| Crystal | Space group | Case | Functional | Result |
|---|---|---|---|---|
| CdCN2 | R-3m | (0001) biaxial strain, ε = +1% | GW (G0W0 from HSE06) | calculated E_gap 4.16 eV |
| BaSrAgBi | F-43m | - | DFT-r2SCAN | calculated E_gap 0.24 eV |
| CaLaRuCu | Amm2 | - | MACE-MPA-0 (machine-learned potential) | wavenumber of the lowest-lying optical phonon at the Brillouin zone centre (negative if imaginary) 32.52 cm^-1 |
| Ag2GaBO4 | I-4 | - | DFT-PBEsol | wavenumber of the lowest-lying optical phonon at the Brillouin zone centre (negative if imaginary) 54.74 cm^-1 |